Crystal	Symmetry	Case	Method	Result
Ru<sub>2</sub>Pt	P6<sub>3</sub>/mmc	-	DFT-PBEsol	average volume per atom 14 Å³ per atom
ScN	P6<sub>3</sub>/mmc	+3.38% shear strain between [0001] and [1-100]	vdW-DF-cx	average electron effective mass 0.34 m_e
Pb<sub>3</sub>ZrTi<sub>2</sub>O<sub>9</sub>	Pmm2	+3% biaxial strain in the (010) plane	PET-OMat-S (machine-learned potential)	average volume per atom 15 Å³ per atom
Pb<sub>3</sub>TiZr<sub>2</sub>O<sub>9</sub>	Cmmm	at 3 GPa	r2SCAN+rVV10	average volume per atom 13 Å³ per atom